{"compound": "Lu3TiSn2N2", "space_group": "P3m1, No. 156", "method": "rev-vdW-DF2", "remark": "doubtful: it includes the strain energy of another functional's geometry", "heat of formation [eV atom⁻¹]": -1.22}
{"compound": "Ru4Pt", "space_group": "Immm", "method": "LDA", "remark": "doubtful: it includes the strain energy of another functional's geometry", "heat of formation [eV atom⁻¹]": 0.06}
{"compound": "HfPt2S2Se4", "space_group": "P-3m1, No. 164", "system": "fixed TiPt2S2Se4 cell", "method": "N12-SX", "computed minimum direct band gap [eV]": 1.198}
{"compound": "Hf4PbC2As", "space_group": "P-6m2, No. 187", "method": "PET-OMat-S (machine-learned potential)", "C44 [GPa]": 97.06, "Hill-averaged Poisson ratio": 0.252, "longitudinal wave velocity of the polycrystalline aggregate [km/s]": 4.544, "transverse acoustic velocity v_T in polycrystalline form [km/s]": 2.616, "Debye temperature from elastic constants [K]": 336.0}